rSCAN predicts that the point defect Sb(Si) in Y3Ag3Si2Ge in P31m, No. 157 (1/6 substitution) (remark: doubtful: it includes the strain energy of another functional's geometry) has a substitution energy E_sub of -0.2 eV.

DFT-r2SCAN predicts that Cu substituting for Cd in wurtzite CdTe in P63mc (1 in 18) has a substitution energy E_sub of 1.5 eV.

DFT-r2SCAN predicts that Co substituting for Cu (12-fold site) in Hf3Cu4Si2 in P-62m (1 in 12) has a substitution energy E_sub of 0.0 eV.

PET-OMat-S (machine-learned potential) gives the point defect C(N) in In5N2As3 in Cm, No. 8 (1/6 substitution) a substitution energy E_sub of 1.9 eV.

r²SCAN+SOC predicts that the point defect As(Si) in LaCu2GeSi in I4mm, No. 107 (1/5 substitution) (remark: doubtful: it includes the strain energy of another functional's geometry) has a substitution energy E_sub of -0.5 eV.

PET-OMat-S (machine-learned potential) predicts that the point defect Se(Cl) in Tl2TiFCl4 in P4/mmm, No. 123 (1/16 substitution) has a substitution energy E_sub of 1.3 eV.

MACE-MPA-0 (machine-learned potential) gives the point defect Al(Ga) in MnRh2Ga in P4/mmm, No. 123 (1/8 substitution) a substitution energy E_sub of -0.6 eV.

r²SCAN+D3(BJ) predicts that the point defect N(S) (site 1 of 3) in Sc2Sb2S3Se3 in R3m, No. 160 (1/12 substitution) (remark: doubtful) has a substitution energy E_sub of 2.7 eV.

MACE-MPA-0 (machine-learned potential) predicts that B substituting for C in Ta4NbC4 in I4/m (1 in 16) has a substitution energy E_sub of 0.3 eV.

r²SCAN+rVV10 predicts that Cl substituting for Te (6-fold site) in GeAs2Te4 in R-3m (1 in 16) has a substitution energy E_sub of -0.4 eV.

SevenNet-0 (machine-learned potential) predicts that the point defect Co(Al) in MoSi2-type Au2Al (1/9 substitution) has a substitution energy E_sub of 1.3 eV.

DFT-PBEsol predicts that the point defect Ru(Ir) (4-fold site) in Y2Ir3PdGa4 in C222, No. 21 (1/9 substitution) has a substitution energy E_sub of 0.6 eV.

PET-OMat-S (machine-learned potential) gives the point defect Ga(Au) (next to 9 Au and 3 Sn) in ζ′-Au5Sn (1/20 substitution) a substitution energy E_sub of 0.0 eV.

DFT-r2SCAN predicts that the point defect Fe(Mn) in cubic perovskite cesium manganese chloride (1/8 substitution) (remark: doubtful: the run may have ended in a false, metastable or unconverged electronic or spin state) has a substitution energy E_sub of 2.2 eV.

DFT-PBEsol predicts that Cu substituting for Ir (next to 12 Ir) in RuIr3 in P-6m2 (1 in 27) (remark: doubtful) has a substitution energy E_sub of 0.4 eV.

DFT-r2SCAN gives the point defect P(S) (site 3 of 3) in Zn6S5Te in R3, No. 146 (1/20 substitution) a substitution energy E_sub of 2.4 eV.